DFT results

- La2RuAlO6 (R-3): DFT-PBEsol S-wave velocity of the polycrystalline material 2.897 km/s, Debye temperature ΘD from the average sound velocity 430.7 K